otherwise bare Ge(001)-(2×1), reaction Ga(CH3)2* → GaCH3* + CH3* (decomposition of an adsorbed fragment; the group's CH3 moves to a surface Ge atom that is three or more bonds from its site, and its Ga atom bonds to a surface Ge atom that is two bonds from its site) at the two atoms of one dimer (Ge-Ga(CH3)2 and Ge-CH3), in-plane supercell area 2.56 nm²; r2SCAN+rVV10; ZPVE correction to the activation barrier -0.01 eV; ΔE_ZPE of the reaction 0.04 eV
H-covered Si(110) with one adatom bound to each topmost Si, etch step (*Si)(*SiH)2Si• + NF3(g) → (*Si)(*SiH)2SiF + NF2(g) (the dangling bond taking F from NF3), A_cell = 1.25 nm²; r2SCAN+rVV10; zero-point contribution to the activation barrier measured from the adsorbed reactant -0.05 eV; ΔZPE (separated reactants → TS) -0.04 eV; zero-point vibrational energy (ZPVE) correction to the pre-reaction adsorption energy 0.01 eV; ΔZPE of reaction (isolated reactants to isolated products) -0.04 eV